Calculated properties

[hybrid DFT (HSE06)] orthorhombic RbLi2(NH2)3 (Cmcm): calculated Eg^dir = 3.51 eV, bandgap calculated with spin–orbit coupling (SOC) = 3.51 eV
[hybrid DFT (HSE06)] double perovskite LiPr2OsO6 (remark: 4f levels left out): calculated Eg^dir = 2.41 eV